First-principles data

| crystal | space group | case | functional | wavenumber of the lowest-lying optical phonon at the Brillouin zone centre (negative if imaginary) [1/cm] |
|---|---|---|---|---|
| BaSeSO6 | R3 | - | r2SCAN+D3(BJ) | 54.87 |
| Sn2Si2Ge | R3m | -2.4% uniaxial strain along [0001], other dimensions held | DFT-PBEsol | 33.75 |